First-principles data

With r²SCAN, we obtain for polar orthorhombic (Pca21) ZrO2 with Ce on 6.25% of the cation sites ((001) film at -3% biaxial strain, one quasi-random Zr30Ce2O64 cell, lowest unconstrained path found for polarization reversal in 32 formula units) (remark: not checked against measurements; the path passes a structure below both polar states) a switching barrier of 31.4 meV per formula unit.